Calculated properties

Within r²SCAN+U, SrCaNp2O8 (space group C2/m) is found to have a shortest Np–O bond length of 1.94 Å, a shortest Ca–O bond length of 2.38 Å and a shortest Sr–O bond length of 2.50 Å. Within r2SCAN, Mg2AgZn3 (space group R-3m) is found to have an electric field gradient (EFG) V_zz at magnesium nuclei of 0.22 ×10²¹ V/m², a Mg quadrupolar asymmetry parameter η_Q of 0.00, a size of the Mg NMR quadrupolar coupling C_Q of 1.04 MHz, a highest Mg NQR frequency of 0.312 MHz, an electric field gradient (EFG) V_zz at silver nuclei of -3.81 ×10²¹ V/m² and an Ag quadrupolar asymmetry parameter η_Q of 0.00. Within r2SCAN, RbKAgF6 (space group Cm) is found to have an electric field gradient (EFG) V_zz at rubidium nuclei of -0.66 ×10²¹ V/m², a Rb quadrupolar asymmetry parameter η_Q of 0.60, a size of the Rb NMR quadrupolar coupling C_Q of 2.12 MHz, a highest Rb NQR frequency of 1.12 MHz, an electric field gradient (EFG) V_zz at potassium nuclei of 0.33 ×10²¹ V/m² and a K quadrupolar asymmetry parameter η_Q of 0.37. Within r2SCAN, cubic Ga₂Pt₂O₇ (space group Fd3̄m, No. 227) is found to have a shortest Pt–O bond length of 1.97 Å and a shortest Ga–O bond length of 2.09 Å. Within r2SCAN, HfRu6Al5 (space group Immm) is found to have an E_f of -0.74 eV per atom. Within r²SCAN+U, YFeIrO6 (space group P-31c) is found to have a ratio of bulk modulus to shear modulus of 2.27, a longitudinal acoustic velocity of 6.25 km/s, a shear wave velocity of 3.29 km/s, a Debye sound velocity v_D of 3.68 km/s, a Debye temperature of 485 K and a minimal lattice thermal conductivity (k_min) of 1.4 W/(m K). Within r2SCAN, trigonal ZnNiBa₆ (space group P3̄1c, No. 163) is found to have an E_f of 0.00 eV per atom. Within r2SCAN, orthorhombic Al₃AuZr₃ (space group Cmcm, No. 63) is found to have a calculated band gap including spin-orbit coupling of 0.00 eV.